Relaxed structures from a DFT study of ZrCp2Me2 adsorbed on bare Cu(111)

They can include metastable forms and reference structures, such as a clean host or a free molecule. Learned potentials proposed many of the starting structures, and made any amorphous part.

A slab (C12Cu64H16Zr), relaxed in r2SCAN+rVV10 with the first 32 atoms held:
93
Lattice="10.07 0 0 -5.035 8.7209 0 0 0 27" pbc="T T F"
Cu 0 1.454 5
Cu 2.518 1.454 5
Cu 5.035 1.454 5
Cu 7.553 1.454 5
Cu -1.259 3.634 5
Cu 1.259 3.634 5
Cu 3.776 3.634 5
Cu 6.294 3.634 5
Cu -2.518 5.814 5
Cu 0 5.814 5
Cu 2.518 5.814 5
Cu 5.035 5.814 5
Cu -3.776 7.994 5
Cu -1.259 7.994 5
Cu 1.259 7.994 5
Cu 3.776 7.994 5
Cu 1.259 0.727 7.056
Cu 3.776 0.727 7.056
Cu 6.294 0.727 7.056
Cu 8.811 0.727 7.056
Cu 0 2.907 7.056
Cu 2.518 2.907 7.056
Cu 5.035 2.907 7.056
Cu 7.553 2.907 7.056
Cu -1.259 5.087 7.056
Cu 1.259 5.087 7.056
Cu 3.776 5.087 7.056
Cu 6.294 5.087 7.056
Cu -2.518 7.267 7.056
Cu 0 7.267 7.056
Cu 2.518 7.267 7.056
Cu 5.035 7.267 7.056
Cu 2.482 0.021 9.097
Cu 4.997 0.02 9.094
Cu 7.514 0.02 9.093
Cu 10.034 0.022 9.098
Cu 1.221 2.2 9.098
Cu 3.74 2.198 9.091
Cu 6.256 2.198 9.089
Cu 8.774 2.201 9.098
Cu -0.036 4.383 9.096
Cu 2.479 4.381 9.09
Cu 4.996 4.396 9.112
Cu 7.518 4.384 9.092
Cu -1.296 6.565 9.094
Cu 1.219 6.565 9.089
Cu 3.752 6.558 9.115
Cu 6.246 6.558 9.12
Cu -0.047 1.486 11.136
Cu 2.471 1.481 11.137
Cu 4.987 1.478 11.124
Cu 7.506 1.479 11.131
Cu 3.718 3.645 11.104
Cu 6.259 3.646 11.097
Cu -1.301 3.659 11.129
Cu 1.208 3.658 11.129
Cu -2.546 5.839 11.118
Cu -0.048 5.842 11.131
Cu 2.452 5.839 11.097
Cu -3.816 8.039 11.123
Cu -1.303 8.023 11.132
Cu 1.21 8.023 11.127
Cu 3.723 8.038 11.118
Cu 4.994 5.849 11.225
H 4.584 5.138 13.023
H 6.552 3.474 13.601
H 2.086 5.696 13.576
C 4.993 5.891 13.738
H 6.078 5.986 13.657
H 4.476 6.849 13.664
H 4.39 1.95 14.035
H 1.894 3.147 14.368
C 6.147 3.21 14.571
C 2.117 5.348 14.602
C 5.004 2.409 14.799
C 2.023 4.002 15.018
Zr 4.36 4.694 15.615
C 2.27 6.157 15.748
C 6.667 3.606 15.821
H 2.399 7.23 15.751
H 7.523 4.245 15.976
C 4.831 2.296 16.203
C 2.101 3.984 16.436
H 4.059 1.73 16.699
C 5.857 3.038 16.831
C 2.249 5.317 16.883
H 2.035 3.109 17.064
H 6.256 6.169 17.102
C 5.177 6.045 17.244
H 4.704 7.03 17.181
H 5.991 3.164 17.895
H 2.352 5.635 17.909
H 5.026 5.678 18.264

A slab (C12Cu64H16Zr), relaxed in r2SCAN+rVV10 with the first 32 atoms held:
93
Lattice="10.07 0 0 -5.035 8.7209 0 0 0 27" pbc="T T F"
Cu 0 1.454 5
Cu 2.518 1.454 5
Cu 5.035 1.454 5
Cu 7.553 1.454 5
Cu -1.259 3.634 5
Cu 1.259 3.634 5
Cu 3.776 3.634 5
Cu 6.294 3.634 5
Cu -2.518 5.814 5
Cu 0 5.814 5
Cu 2.518 5.814 5
Cu 5.035 5.814 5
Cu -3.776 7.994 5
Cu -1.259 7.994 5
Cu 1.259 7.994 5
Cu 3.776 7.994 5
Cu 1.259 0.727 7.056
Cu 3.776 0.727 7.056
Cu 6.294 0.727 7.056
Cu 8.811 0.727 7.056
Cu 0 2.907 7.056
Cu 2.518 2.907 7.056
Cu 5.035 2.907 7.056
Cu 7.553 2.907 7.056
Cu -1.259 5.087 7.056
Cu 1.259 5.087 7.056
Cu 3.776 5.087 7.056
Cu 6.294 5.087 7.056
Cu -2.518 7.267 7.056
Cu 0 7.267 7.056
Cu 2.518 7.267 7.056
Cu 5.035 7.267 7.056
Cu 2.481 0.022 9.096
Cu 5 0.021 9.091
Cu 7.511 0.022 9.088
Cu 10.032 0.022 9.093
Cu 1.22 2.202 9.099
Cu 3.739 2.201 9.095
Cu 6.256 2.202 9.099
Cu 8.774 2.2 9.093
Cu -0.036 4.383 9.093
Cu 2.478 4.383 9.093
Cu 5 4.386 9.11
Cu 7.513 4.385 9.108
Cu -1.298 6.562 9.101
Cu 1.22 6.566 9.088
Cu 3.74 6.562 9.1
Cu 6.255 6.557 9.113
Cu -0.048 1.482 11.136
Cu 2.469 1.482 11.136
Cu 4.985 1.475 11.123
Cu 7.507 1.475 11.124
Cu 6.249 3.644 11.134
Cu -1.292 3.653 11.116
Cu 1.21 3.661 11.136
Cu 3.714 3.653 11.113
Cu -2.547 5.846 11.145
Cu -0.038 5.842 11.123
Cu 2.454 5.843 11.117
Cu 4.966 5.852 11.146
Cu -3.824 8.039 11.112
Cu -1.3 8.029 11.121
Cu 1.211 8.022 11.13
Cu 3.718 8.036 11.116
C 5.046 5.736 13.805
H 4.056 6.166 13.774
C 6.269 6.454 13.821
H -3.695 7.53 13.812
H 4.64 3.536 13.895
C 6.764 4.215 13.94
C 5.356 4.346 13.887
C -2.743 5.515 13.908
H 7.312 3.289 14.023
H -1.691 5.753 13.99
H 3.195 3.847 16.009
Zr 5.988 5.35 16.117
H 3.048 6.529 16.088
H -2.059 7.322 16.151
H -1.613 4.017 16.373
H -3.566 8.19 16.451
H 7.23 2.782 16.653
C 3.702 4.489 16.714
C -3.018 7.27 16.68
C 3.624 5.905 16.755
C 7.492 3.825 16.856
C 4.546 4.069 17.765
C 4.415 6.353 17.838
H -2.817 7.274 17.757
H 7.626 3.923 17.938
H 4.82 3.05 17.99
H 4.568 7.38 18.127
C 4.992 5.221 18.452
H 5.677 5.234 19.286
